{"compound": "amorphous InGaZnO₄ with a low mass density of 5.53 g cm⁻³", "system": "O atom (bonded to 1 Ga and 2 Zn; 3.13 Å from the defect) at interstitial H (charge -1; as a hydroxyl; nearest metals Zn at 2.5 Å, Zn at 2.5 Å, Zn at 2.7 Å, Zn at 3.2 Å and Zn at 3.6 Å)", "method": "LAK on r2SCAN geometries", "remark": "such values missed their lab check; a learned potential made the glass; it may ionize in a larger cell; metals trap two of the electrons, and in HSE06 such forms are almost never as stable as charge +1; includes a lasting rearrangement of the glass", "quadrupole coupling C_Q of ¹⁷O [MHz]": 4.61}